underdense amorphous InGaZnO4 of density 4.75 g/cm³, In atom (with a share of the trapped electrons; neighbours O at 2.20, 2.22 and 2.22 Å; nearest metal In at 3.24 Å; 2.84 Å from the defect) at interstitial H (charge -1; as a hydroxyl; nearest metals Zn at 2.6 Å, In at 2.8 Å, In at 2.8 Å, Zn at 2.9 Å and Zn at 3.1 Å)
functional: DFT (r2SCAN)
remark: not checked against measurements; a learned potential made the glass; it may ionize in a larger cell; metals trap two of the electrons, and in HSE06 such forms are almost never as stable as charge +1; without the cell's charged background, about 0.2 eV higher per unit of positive charge; with the core hole its sign may differ
initial-state In 1s core-level binding energy shift relative to the In average in the defect-free film: -0.46 eV
initial-state In 1s core-level binding energy shift relative to the same atom in the defect-free structure: 0.00 eV